## TaSi2 (space group P3212), Na substituting for Ta, 1 in 9
HSE06 results
substitution energy: 4.3 eV